DFT results

Crystal, System, Functional, Remark, Interatomic distance across the newly formed Ru–H bond in the relaxed product [Å]
"amorphous Si3N4 with 4.3 NH2 and 4.3 NH per nm², carrying the product of N-H* + Ru(cymene)(chd) → N-Ru(cymene)(chd·H)*", "reaction Ru(cymene)(chd·H)* + H2 → Ru(chd·H)(H2)* + cymene (with the co-reactant's H-H bond parted), lateral cell area: 1.16 nm²", r2SCAN+rVV10, its edge-sharing tetrahedra may be unusually reactive; one patch of a glass that a learned potential made; the reference surface relaxed to a lower form; the slab has a lower form; the surface rearranged as it relaxed, 1.56